When O vacancy close to the Ge(001)/HfO2 interface (3.5 Å deep in a-HfO2 on the lower Ge(001) face, interface 2, 3 Hf neighbours) is calculated with TASK (remark: one site in one model; shallow levels aren't counted; the defect moves or rebonds away from this site; a lower structure may be missing), the stable charge with the Fermi level at the VBM of Ge is 2 e and the stable charge with the Fermi level at the CBM of Ge is 0.00 e.

When Hf migration by the vacancy mechanism in V2AlC [P63/mmc] (on Al's site, paired with a vacancy of Al) is calculated with RPBE on r2SCAN geometries (remark: the same calculation in r2SCAN missed its lab check; diffusion in real samples may be far faster), the activation energy of diffusion with equilibrium vacancies (against bulk Al) is 3.51 eV.

When the dissociation of adsorbed H2O into adsorbed OH and H on CO-precovered Mo(110) (12.5 CO per nm²) (simulation cell of 1.12 nm² in the surface plane) is calculated with harmonic transition-state theory on r2SCAN+rVV10//rev-vdW-DF2 (remark: the same calculation in rev-vdW-DF2 missed its lab check on clean surfaces' barriers), the log10 of the forward rate constant in s⁻¹ (200 °C) is 7.3, the log10 of the forward rate constant in s⁻¹ (300 °C) is 8.4, the log10 of the forward rate constant in s⁻¹ (400 °C) is 9.2 and the log10 of the backward rate constant in s⁻¹ (300 °C, per site at unit coverages) is -3.4.

When the aqueous cleavage of the Si-N bond of Si(NHSiH3)2(OH)-NHSiH3 (a cluster model of silicon nitride) by acetic acid (3 extra explicit H2O, [etchant] = 1 M, associative alternative to the lowest pathway found) is calculated with PBE0-D3(BJ)/SMD//B3LYP-D4 (remark: this method missed its lab check; ωB97M-V's Si-N barriers are far below those from measured etch rates), the Gibbs energy barrier at 25 °C (largest rise from the reactants or any minimum reached first) is 61.3 kJ/mol.

We ran rev-vdW-DF2 on a 6-atom zinc nucleus on the graphene surface (no reaction with the surface) (remark: the same calculation in r2SCAN+rVV10 missed its lab check; a larger cell may hold a lower, longer shape) and found that its energy of the heaped or upright form less the flat-lying form is -0.17 eV.

We ran B3LYP-D4/C-PCM on the Sn–N hydrolysis step in wet etching of surface-oxidized tin nitride by aqueous acid (H3O⁺ on the Sn(OH)3-NHSn(OH)3 cluster) (3 additional explicit water molecules, 1 M etchant, hydrolysis) (remark: this method missed its lab check; rough, as its top isn't a saddle; the metal has fewer neighbors than in many solids, so may react far more easily than its film; the metal may hold too few waters; ωB97M-V's barriers on metals are below measured ones; forms with a further bridge, which can be much lower, were left out) and found that its Gibbs energy rise at 25 °C (between the two points that set ωB97M-V's barrier) is 56.2 kJ/mol.

We ran r2SCAN+rVV10 on a C atom (in C12H9Co2O6; bonded to C and 2 Co, and to 2 Ru of the surface) of reacted dicobalt hexacarbonyl tert-butylacetylene (split into C12H9Co2O6 (on O and Ru) and H (on Ru)) on Ru(0001), with a quarter layer of O in hcp hollows (2×2) (coverage 0.57 per nm²) (remark: other products may be lower) and found that its bond length C-C is 1.35 Å, its shortest bond length C-Co is 2.10 Å, its longest bond length C-Co is 2.14 Å, its shortest bond length C-Ru (to the surface) is 1.99 Å, its longest bond length C-Ru (to the surface) is 2.18 Å and its height above the adsorbate-free surface's top heavy atom is 0.5 Å.

We ran HISS on the Lu-Lu pair (LuHf–LuHf) in baddeleyite-type HfO2 (net spin moment: 0 μB for charge 0, 1 μB for charge -1, metastable defect configuration for charge -1) (remark: one charge is never the lowest (negative U); the carrier changes its orbital on the way; one vibration describes it poorly; the host also self-traps holes; such barriers missed their lab check, and real ones can be far lower) and found that its classical capture barrier from the configuration-coordinate curves (hole capture at charge -1) is 0.93 eV.

When C1 Si1 [P63mc, #186] (wurtzite, (10-10)[-12-10] shear, all other stress components relaxed) is calculated with RPBE, the true shear stress (at 21% shear strain) is 32.3 GPa, the true shear stress (at 24.5% shear strain) is 34.2 GPa, the true shear stress (at 28% shear strain) is 34.8 GPa and the true shear stress (at 31.5% shear strain) is 34.0 GPa.

When B diffusion along the coincidence interface of Cu(111) with Ti-terminated TiN(111) (matched at 4:3 surface cells, rotated by 30°, TiN strained by -2.4% and -2.4%) is calculated with RPBE (remark: the same calculation in r2SCAN missed its lab check; an idealized interface), the activation energy including any defect formation (along [-101]) is 0.63 eV, the activation energy including any defect formation (along [1-21]) is 0.63 eV, the activation energy in the easiest direction minus the bulk's is -0.25 eV and the activation energy in the easiest direction minus the bulk's, plus the segregation energy is -1.50 eV.

We ran HSE06 at r2SCAN's lattice on the N-N pair (NO–NO) in rhombohedral LaAlO3 (charge +1, C1 symmetry, local vibrational mode: the only one found about its light atoms, mainly a stretch of N-N) (remark: its lab check passed, but had no case like this) and found that its harmonic wavenumber is 1107 cm-1.

When the etch step (*Ge)(*GeH)2GeH + I(g) → (*Ge)(*GeH)2Ge• + HI(g) (I• taking H) on (110)-oriented germanium in which every top surface atom carries one H atom (periodic slab with a lateral area of 1.36 nm²) is calculated with r2SCAN+rVV10, the change in the cell's outward dipole (after the step, with any gaseous product gone, from the surface before the step) is -0.03 e Å.

When the Si-Ga pair (SiHf–GaHf) in ordered Hf0.5Zr0.5O2 [Pc, #7] (polar orthorhombic phase, Hf and Zr in alternate (001) planes, charge 0, spin 1/2, about C1 symmetry, nucleus: Ga with 4 O at 1.89 to 1.96 Å, part of the defect, 2.89 Å from the atom with the most spin) is calculated with DD-PBE0 on HSE06 geometries (remark: a lower, rearranged state exists; the isotropic part lacks core polarization), the isotropic ⁶⁹Ga hyperfine coupling a is -6.53 MHz and the axial ⁶⁹Ga hyperfine coupling b (A∥ = a + 2b) is 0.42 MHz.

We ran rev-vdW-DF2 on the reaction Hf(NH3)Cl* → HfCl* + NH3* on Hf/N-terminated HfN(100) (remark: this method puts whole depositions too far uphill) and found that its reaction energy (each species adsorbed separately) is 0.08 eV.

We ran r2SCAN+rVV10 on the etch step (*O)2SiF2 + HF(g) + H2O(g) → (*O)SiF3 + *OH + H2O(g) (HF breaking the Si-O back bond, with H2O as the proton's relay; once the site has reacted with 2 HF) on bare α-quartz SiO2(0001), closed by siloxane bridges (1.44 nm² cell) (remark: charges from the smooth valence density) and found that its Bader charge of the reacting Si atom at the transition state is 3.29 e and its Bader charge of the reacting F atom at the transition state is -0.82 e.

When the band of the twist of CH2 bonded to two C (mixed with the bend of NH bonded to two Si; the lower in wavenumber of 2 such; one mode per cell) at the reacting site after the step Ru(chd)(CO)3 → Ru(chd)(CO)2* + CO (chd = 1,3-cyclohexadiene) on β-Si3N4(0001) with 6.0 NH2 and 6.0 NH per nm² (1.5 nm² cell) is calculated with r2SCAN+rVV10 (remark: the product may have lower forms), the share of the named motion in the band is 71 %.

We ran r2SCAN+rVV10//rev-vdW-DF2 on the reaction Ni(dmap)2(g) + 4 SiH3Cl(g) → NiSi2(s) + Hdmap(g) + CH3N(CH3)CH2C(CH3)O(g) + 2 SiH2Cl2(g) + 4 H2(g) (Hdmap: 1-dimethylamino-2-propanol, dmap: 1-dimethylamino-2-propoxide) (remark: this method missed its lab check, putting depositions too far uphill) and found that its electronic reaction energy is -1.23 eV, its reaction free energy with each gas at 1 bar (200 °C) is -3.46 eV, its reaction free energy with each gas at 1 bar (300 °C) is -3.88 eV and its reaction free energy with each gas at 1 bar (400 °C) is -4.30 eV.

We ran r2SCAN+rVV10 on an isolated Na adatom on clean m-ZrO2(-111) (remark: this method missed its lab check on metal adatoms) and found that its adsorption energy from the free atom (negative if bound) is -1.035 eV.

When the Zr-Fe pair (ZrGa–FeGa) in β-Ga2O3 (most stable geometry for each charge state) is calculated with r2SCAN (remark: the supercell may bias an open shell's anisotropy; not checked against measurements), the lowest principal value of the elastic dipole (positive if it expands the crystal) (charge +1, Fermi level at the valence band top) is 10.3 eV, the middle principal value of the elastic dipole (positive if it expands the crystal) (charge +1, Fermi level at the valence band top) is 11.8 eV and the highest principal value of the elastic dipole (positive if it expands the crystal) (charge +1, Fermi level at the valence band top) is 12.8 eV.

We ran RPBE//rev-vdW-DF2 on NHNH adsorbed on Ir(100) (remark: the same calculation in rev-vdW-DF2 missed its lab check on binding energies) and found that its harmonic free energy of adsorption at 10 Pa (200 °C) is -0.87 eV, its harmonic free energy of adsorption at 10 Pa (300 °C) is -0.59 eV and its harmonic free energy of adsorption at 10 Pa (400 °C) is -0.32 eV.

When layered hexagonal ZnS alloyed with Ca (33.3% of the cation sublattice), flat layers imposed (0 GPa, Zn32Ca16S48 quasirandom supercell, single configuration) is calculated with HSE06 on r2SCAN+rVV10 geometries (remark: this method missed its lab check), the theoretical band gap (counting any defect levels) is 2.9 eV.

We ran HSE06 ΔSCF on r2SCAN+rVV10 geometries on a surface In atom (bonded to 5 O, and to N of the adsorbate; 1.6 Å below the adsorbate-free surface's top heavy atom) beside reacted Hf(NMe2)4 (turned into C8H25HfN4 (with H from the slab, on In and O)) on hydroxylated bixbyite In2O3(111), with 3.4 bridging OH per nm² (coverage 0.56 per nm²) (remark: its lab check passed, but had no case like this; its calibration, in a metal, may not carry over; other products may be lower) and found that its core-level In 3d5/2 binding energy (from the vacuum level of the adsorbate-free surface, calibrated to one measured line) is 448.49 eV.

When the reaction of HF with Ge(OH)–OGeOH (model compound for GeO) that cleaves the Ge–O linkage in aqueous solution (3 extra explicit H2O, [etchant] = 1 M, associative alternative to the lowest pathway found) is calculated with ωB97M-V/SMD//B3LYP-D4 (remark: this method missed its lab check; rough, as a constrained structure stands in for a saddle), the Gibbs energy barrier at 25 °C (largest rise from the reactants or any minimum reached first) is 32.4 kJ/mol.

We ran PBEsol ΔSCF on r2SCAN+rVV10 geometries on a C atom (in C6H18N3Ti; bonded to 3 H and N; one of 6 alike) of the adsorbed product of the step Ti(NMe2)4 → Ti(NMe2)3* + NMe2* on bare Cu(100) (coverage 0.99 per nm²) (remark: not checked against measurements; the product may have lower forms; the hole is probably overscreened in this small cell; a charge-transfer final state, so the main line may lie higher) and found that its core-level C 1s binding-energy shift (relative to C bonded to 3 H and N in gaseous Ti(NMe2)4, a mean over 8 such atoms, after adding the adsorbate-free surface's work function) is 0.02 eV.